Simulation summary

We ran r2SCAN+U on Ba2NiTeO6 (Fm-3m, no. 225) and found that its electric field gradient Vzz at Ba is -0.022 ×10²¹ V/m², its electric field gradient asymmetry η at the barium nucleus is 0.00, its abs(CQ) for Ba is 0.128 MHz, its highest NQR transition frequency for Ba is 0.064 MHz, its electric field gradient Vzz at Ni is -0.12 ×10²¹ V/m² and its electric field gradient asymmetry η at the nickel nucleus is 0.00.